Q: What does r2SCAN+SOC give for Au1 Fe4 Mo1 [F-43m] (remark: doubtful)?
A: The calculated energy gap is 0.0 eV.

Task: estimate the LDA+SOC result for Fe1 Hg1 [P4/mmm] (with the lattice vectors of PtFe).
Answer: calculated energy gap 0.0 eV

Q: What does DFT-HSE06 give for Pb1 Se6 Sn4 Zn1 [P2/m]?
A: The calculated energy gap is 0.0 eV.

Q: What does optB88-vdW give for Ag1 Al2 Cu3 Ir2 [R3m] (with the lattice vectors of Ni₂AgCu₃Al₂)?
A: The calculated energy gap is 0.0 eV.

Task: estimate the DFT (LDA) result for B2 Ge2 H12 N2 [P2₁/c] (pressure: 3 GPa).
Answer: calculated energy gap 3.3 eV

Task: estimate the DD-r2SCANH result for C₆H₈O₄ [P1] (pressure: 1 GPa).
Answer: calculated energy gap 6.9 eV

Task: estimate the DFT-r2SCAN result for FeCuNi5 [Imm2].
Answer: calculated energy gap 0.0 eV

Task: estimate the r2SCAN+rVV10 result for C5N4 [R3c] (+3% biaxial strain in the (11-20) plane).
Answer: calculated energy gap 6.1 eV

Q: What does DFT-HSE06 give for Ag8 In3 Sb1 [R3m]?
A: The calculated energy gap is 0.0 eV.

Task: estimate the DFT-r2SCAN result for Ba1 Pd1 [Pnma].
Answer: calculated energy gap 0.0 eV

Task: estimate the PBEsol+DMFT result for Co1 Hf1 In1 Ti1 [P4mm] ([110] axis strained uniaxially by -2%).
Answer: calculated energy gap 0.0 eV

Task: estimate the DFT-HSE06 result for Cl1 Cs2 F5 Na1 V1 [I4mm] (AFM, alternating (110) planes).
Answer: calculated energy gap 3.7 eV

Q: What does DFT-r2SCAN give for Fe1 Mn1 Ti2 [Pm-3m] (remark: doubtful)?
A: The calculated energy gap is 0.0 eV.

Task: estimate the DFT-r2SCAN result for Ag2 Cu1 In1 S4 [I-42m] (biaxially strained by +0.8% in the (001) plane).
Answer: calculated energy gap 0.0 eV

Task: estimate the DFT (LDA) result for In3 Mn1 Sr1 [Pm-3m] ([001] axis strained uniaxially by -1%).
Answer: calculated energy gap 0.0 eV

Q: What does PBEsol+DMFT give for Al3 Co3 Ni2 Ti2 [P4mm] ([100] axis strained uniaxially by +4.5%)?
A: The calculated energy gap is 0.0 eV.